First-principles data

formula, symmetry, method, remark, formation energy [eV/atom]
HfIrFeB2, I-4m2, DFT (r2SCAN), -, -0.54
Mo₃Al₂, P4/mbm, PET-OMat-S (machine-learned potential), -, 0.02
ordered Si₀.₂₅Ge₀.₇₅, P3m1, PET-OMAD-S (machine-learned potential), -, 0.01
Cu₂CrSe₄, Aem2, mBEEF, doubtful: it includes the strain energy of another functional's geometry, -0.08
Ag₃TeS₃F, R3m, PBEsol+D3, -, -0.31
SrIrIn, Pnma, MACE-MPA-0 (machine-learned potential), -, -0.37
Au₄CuIn, F-43m, MS-PBEl, doubtful: it includes the strain energy of another functional's geometry, 0.08
C4H6N6S3, C2/c, r²SCAN+rVV10, -, 0.02
Cu5Cd2Al, I4/mmm, vdW-DF3-opt2, -, -0.05
HgRu₂P, Cmcm, LAK, doubtful: it includes the strain energy of another functional's geometry, -0.10
Ti₂ZrMoC₄, C2/m, DFT (PBEsol), -, -0.70
Sc2OsNi, P4/mmm, OFR2, -, -0.51